Computed values

1. Hg2BeTe3 (space group I4/mmm): PBEsol (remark: without LO-TO splitting) top optical phonon 265 cm-1
2. Co2Rh3Al3 (space group P4/mmm): r2SCAN (remark: without LO-TO splitting) top optical phonon 384 cm-1
3. Sr3Mg2Ag2Sb4 (space group P-3m1): PET-MAD-S 1.6 (machine-learned potential) (remark: without LO-TO splitting) top optical phonon 250 cm-1
4. Zr2Ta2CN3 (space group Imm2): SevenNet-l3i5 (machine-learned potential) (remark: without LO-TO splitting) top optical phonon 550 cm-1
5. RbCuGe₂ (space group P4₂/mmc): BEEF-vdW (remark: without LO-TO splitting) top optical phonon 407 cm-1
6. Zn₂InSb₂ (space group P3̄m1): PBEsol (remark: without LO-TO splitting) top optical phonon 152 cm-1
7. ZrTaSe₂Te₂ (space group P3̄m1): rVV10 (remark: without LO-TO splitting) top optical phonon 252 cm-1
8. Y2ZnIn (space group P4/mmm): PET-MAD-S 1.6 (machine-learned potential) (remark: without LO-TO splitting) top optical phonon 152 cm-1